Calculated properties

## α-cristobalite SiO2(101) slab with 4.9 single Si–OH groups per square nanometer of surface, reaction In-O-H* + InMe3 → In-O-InMe2* + CH4 (next cycle's ligand exchange; following O-H* + InMe3 → O-InMe2* + CH4 and then O-InMe2* + H2O → O-InMe(OH)* + CH4 and then O-InMe(OH)* + H2O → O-In(OH)2* + CH4; the grafted In is bonded to one O and one OH of the surface), A_cell = 1.63 nm²
HSE06-D3(BJ)//r²SCAN+rVV10 results
remark: not checked against measurements; the reference surface relaxed to a lower form; the starting fragment isn't quite the equation's
ΔE_ads of the pre-reaction complex (negative when bound): -0.87 eV

## hydroxylated monoclinic HfO2 (-111) facet with 2.3 terminal OH and 2.3 μ-OH groups per nm², C atom (in C9H16HfN2; bonded to H, 2 C and Hf; one of 5 alike) of the adsorbed product of the step O-Hf(C5H5)(NMe2)2* + O → O-Hf(C5H5)(NMe2)(NMeCH2)* + OH (earlier: HfCp(NMe2)3 binds at O-H and loses NMe2 as HNMe2), coverage 0.76 × 10¹⁴ cm⁻²
r²SCAN+rVV10 results
remark: the product may have lower forms
d_C-H: 1.08 Å
shortest C–C bond: 1.41 Å
max. C-C bond distance: 1.42 Å
d_C-Hf: 2.56 Å
Δz above the uppermost heavy atom of the adsorbate-free surface: 2.9 Å